DFT results

Formula	Space group	System	Functional	Remark	log₁₀ cv for 50% O trapping at 100 °C (cv in vacancies per host atom)	log₁₀ cv for 50% O trapping at 400 °C (cv in vacancies per host atom)	log₁₀ cv for 50% O trapping at 800 °C (cv in vacancies per host atom)
Ti2CN	I4_1/amd	oxygen trapped by the nitrogen vacancy	DFT-r2SCAN	not checked against measurements; the lowest interstitial has a host atom off its site, which may take a high barrier to reach; in the undisturbed crystal it would dissolve less, bind to vacancies much more strongly and perhaps move faster	-76.4	-42.2	-26.4